First-principles data

## InSbNP (P3m1, No. 156), (0001) plane strained biaxially by +2%
PBE+D3(BJ) results
unit cell dimension a: 3.696 Å
unit cell dimension c: 7.825 Å
calculated density: 5.052 g/cm3
average nearest-neighbor distance: 2.366 Å
d$_{min}$(P–first shell): 2.582 Å
largest P–ligand distance in the first coordination shell: 2.582 Å

## Ga$_2$GeSiO$_7$ (Cm, No. 8)
r²SCAN+D3(BJ)-ATM results
calculated bandgap energy: 3.63 eV

## Sr2ScRuO6 (R-3), constrained to the Sr2LaRuO6 lattice
AM05 results
net magnetic moment μ: 0.30 Bohr magnetons per atom

## Ba2TaSnO6 (P4/mmm)
MACE-MPA-0 (machine-learned potential) results
lowest q = 0 optical phonon frequency ν$_{opt}$ (minus sign if imaginary): -57.71 cm^-1

## CaCo$_6$As$_4$ (P$\bar{6}$m2, No. 187)
PBE results
average volume per atom: 13.4 Å^3/atom

## BaCo$_2$As$_2$O$_8$ (R$\bar{3}$, No. 148)
r2SCAN results
net magnetic moment μ: 0.46 Bohr magnetons per atom

## NiAs-type NiBi, +1% [0001] uniaxial strain
PBEsol results
average volume per atom: 18.9 Å^3/atom

## MnSe (R$\bar{3}$m, No. 166), (11$\bar{2}$0) plane strained biaxially by -2%
PBEsol results
unit cell dimension c: 8.958 Å
calculated density: 6.138 g/cm3
average nearest-neighbor distance: 2.595 Å
d$_{min}$(Mn–first shell): 2.595 Å
largest Mn–ligand distance in the first coordination shell: 2.643 Å
ε$_⊥$ (normal to the (11$\bar{2}$0) plane): 1.639 %
measured: unstrained MnSe (α, NaCl type, Fm-3m): density 5.456 g/cm³ (X-ray lattice constant)